PET-OMat-S (machine-learned potential) run on tetragonal MgZn2S3 (space group I-4m2), 2 GPa finished: direction-averaged lattice contribution to the thermal conductivity at 300 K = 15.87 W/mK, in-plane (⊥ c) lattice thermal conductivity at 300 K = 17.51 W/mK, orientation-averaged phonon thermal conductivity at 300 K for isotopically pure material = 16.50 W/mK
DFT-PBEsol run on tetragonal ordered Sr0.5Ca0.5O (space group P4/mmm), superlattice with a 1 + 1 repeat finished: direction-averaged lattice contribution to the thermal conductivity at 300 K = 5.898 W/mK, in-plane (⊥ c) lattice thermal conductivity at 300 K = 6.120 W/mK, κ_L along the c axis at 300 K = 5.453 W/mK, orientation-averaged phonon thermal conductivity at 300 K for isotopically pure material = 5.919 W/mK